revTPSS run on HfTiS4, sheet, +1% biaxial strain in its plane finished: electron affinity = 5.6 eV
GGA-PBEsol run on nitratine (nitrate of soda), +0.75% biaxial strain in the (0001) plane finished: strain normal to the (0001) plane = -0.816 %